Simulation summary

formula; symmetry; functional; ΔEf [eV/atom]
ordered AcLu2O4I0.5Br0.5; I4/mmm; PBEsol; -3.15